Simulation summary

r²SCAN predicts that the neutral point defect Vac_{As} (site 1 of 2) in As5 In8 N3 (#119) (32-atom cell) has a DOS within ~0.4 eV of EF of 0.150 states/eV per atom. r2SCAN+SOC gives Pd3 Se4 (#12) a DOS within ~0.4 eV of EF of 0.486 states/eV per atom. optB88-vdW gives Fe1 V11 (#12) a DOS within ~0.4 eV of EF of 1.371 states/eV per atom. r²SCAN predicts that the point defect Gd_{Nb} in Cr3Si-type Nb3Pt (1 in 24) has a DOS within ~0.4 eV of EF of 0.966 states/eV per atom, a spin polarisation near the Fermi level of 0.07 %, a total spin moment per cell of 6.656 μB and a largest local spin magnetic moment μ_spin of 7.089 μB. r2SCAN+SOC gives Ag1 Ga6 La1 (#123) a DOS within ~0.4 eV of EF of 0.251 states/eV per atom. DFT-LDA predicts that Al1 Co1 Cu1 (#216) has a DOS within ~0.4 eV of EF of 1.132 states/eV per atom. GGA-PBEsol gives Au1 Ta3 V8 (#156) a DOS within ~0.4 eV of EF of 1.018 states/eV per atom, an arithmetic mean of the Voigt and Reuss shear moduli of 73.51 GPa, an isotropic Young's modulus in the Voigt–Reuss–Hill (VRH) scheme of 197.0 GPa, a C11 of 312.4 GPa, a C12 of 153.0 GPa and a C13 of 152.2 GPa. HSE03 predicts that delta-MoN (#186) has a DOS within ~0.4 eV of EF of 0.292 states/eV per atom. r2SCAN+rVV10 gives the point defect Sn_{Cu} (site 1 of 2) in As1 Cu3 S4 (#121) (1 in 12) a DOS within ~0.4 eV of EF of 0.370 states/eV per atom. vdW-DF predicts that the neutral point defect Vac_{Ag} (next to 8 Ag and 4 Au) in Ag7 Au2 In1 Sn2 (#38) (36-atom cell) (remark: doubtful) has a DOS within ~0.4 eV of EF of 0.291 states/eV per atom. GGA-PBEsol predicts that As substituting for Bi in Bi2Fe4O9 (Pbam) (1 in 4) (remark: not the ground state; doubtful: the moment doesn't fit the electron count, so bands are partly filled on this k-mesh) has a DOS within ~0.4 eV of EF of 0.416 states/eV per atom, a spin polarisation near the Fermi level of -32.87 %, a total spin moment per cell of 12.45 μB and a largest local spin magnetic moment μ_spin of 3.446 μB. HSE predicts that the point defect Cd_{Sn} (site 5 of 5) in Rh3 Sn5 Y2 (#4) (1 in 20) has a DOS within ~0.4 eV of EF of 0.352 states/eV per atom. PBEsol+D3(BJ) predicts that the neutral point defect Hg_{Sn} in Cu2 Hg1 Se3 Sn1 Te1 (#8) (32-atom cell) has a DOS within ~0.4 eV of EF of 0.369 states/eV per atom. r²SCAN predicts that Fe2Co (P-6m2) has a DOS within ~0.4 eV of EF of 1.570 states/eV per atom. rev-vdW-DF2 predicts that Nb2W2S5Se3 (Pm) has a DOS within ~0.4 eV of EF of 0.512 states/eV per atom. HISS predicts that In1 Pd1 (#12) has a DOS within ~0.4 eV of EF of 0.292 states/eV per atom. GGA-PBEsol gives Mn substituting for Co (next to 5 Si and 3 V) in VCo2Si3 (R3m) (1 in 8) a DOS within ~0.4 eV of EF of 0.645 states/eV per atom. r²SCAN predicts that the point defect Zn_{In} in Cu1 In2 Mn1 S4 (#121) (1 in 8) (remark: doubtful: the cells may differ in a second way, such as a distortion that only some of them made, so their differences needn't come from the stated change) has a DOS within ~0.4 eV of EF of 0.209 states/eV per atom, a spin polarisation near the Fermi level of -28.24 % and a total spin moment per cell of 19.3 μB. r²SCAN predicts that CoPtNi2Al2 (P4mm) has a DOS within ~0.4 eV of EF of 0.651 states/eV per atom, a spin polarisation near the Fermi level of -26.64 % and a largest local spin magnetic moment μ_spin of 1.669 μB. r²SCAN predicts that the point defect Ge_{Pt} in L11 PtCu (1 in 16) has a DOS within ~0.4 eV of EF of 0.478 states/eV per atom. r²SCAN predicts that the neutral point defect Vac_{Si} (site 2 of 4) in Nb1 Si8 W3 (#123) (48-atom cell) has a DOS within ~0.4 eV of EF of 0.263 states/eV per atom. GGA-PBEsol predicts that the neutral point defect Vac_{La} in As4 La2 Mn1 Pt3 (#115) (30-atom cell) (remark: not the ground state) has a DOS within ~0.4 eV of EF of 0.442 states/eV per atom, a spin polarisation near the Fermi level of -16.78 %, a total spin moment per cell of 11.69 μB and a largest local spin magnetic moment μ_spin of 3.586 μB. GGA-PBEsol gives the point defect Fe_{Cr} (12-fold site) in Cr5 P4 (#87) (1 in 15) a DOS within ~0.4 eV of EF of 0.625 states/eV per atom, a spin polarisation near the Fermi level of -7.70 %, a total spin moment per cell of 0.785 μB and a largest local spin magnetic moment μ_spin of 1.534 μB. mBEEF predicts that Mo1 Sn1 Ti1 (#139) has a DOS within ~0.4 eV of EF of 0.798 states/eV per atom. OFR2 gives Cu3 Ru1 Zn4 (#123) a DOS within ~0.4 eV of EF of 0.370 states/eV per atom. GGA-PBEsol gives Co3 Sc1 Ti2 (#123) a DOS within ~0.4 eV of EF of 0.981 states/eV per atom, a spin polarisation near the Fermi level of 0.08 % and a largest local spin magnetic moment μ_spin of 0.255 μB. r²SCAN predicts that Bi substituting for Ni in PdNiGe (P4/nmm) (1 in 8) has a DOS within ~0.4 eV of EF of 0.450 states/eV per atom. HSE06+D3(BJ) gives Ta substituting for W (site 2 of 2) in W2TiMoSe8 (Cm) (1 in 4) a DOS within ~0.4 eV of EF of 0.285 states/eV per atom. TM gives the point defect Sb_{Ge} in Ge1 Mg1 Y1 (#139) (1 in 10) a DOS within ~0.4 eV of EF of 0.339 states/eV per atom. OFR2 predicts that the neutral point defect Sc_{Al} in Al4 Sc1 Ta1 (#216) (24-atom cell) has a DOS within ~0.4 eV of EF of 0.414 states/eV per atom. vdW-DF3-opt1 gives the point defect In_{Au} (next to 8 Au and 4 Cu) in Au4 Cu1 (#139) (1 in 20) (remark: doubtful: the k-mesh, or the interpolation on it, may be too coarse) a DOS within ~0.4 eV of EF of 0.282 states/eV per atom. r²SCAN gives the neutral point defect Vac_{Mn} in Mn1 P1 Rb1 (#129) (24-atom cell) a DOS within ~0.4 eV of EF of 0.456 states/eV per atom, a spin polarisation near the Fermi level of -7.78 %, a total spin moment per cell of 12.71 μB and a largest local spin magnetic moment μ_spin of 2.860 μB.